Computed values

Formula	Symmetry	Case	Method	Remark	Equilibrium log₁₀[c_pair/(c_1 c_2)] in dilute solution at 100 °C (c_1 and c_2 for unpaired atoms, all concentrations per host atom)	Equilibrium log₁₀[c_pair/(c_1 c_2)] in dilute solution at 400 °C (c_1 and c_2 for unpaired atoms, all concentrations per host atom)
cubic copper	No. 225	Zn_Cu-O_i pair, 108 atoms in the defect-free supercell	RPBE on rescaled r2SCAN geometries	not checked against measurements; only an order of magnitude, with no vibrational entropy	2.2	1.8
cubic aluminium	No. 225	Cu_Al-N_i pair, 108 atoms in the defect-free supercell	r2SCAN meta-GGA	not checked against measurements; may not be converged with the k-mesh; only an order of magnitude, with no vibrational entropy	1.4	1.3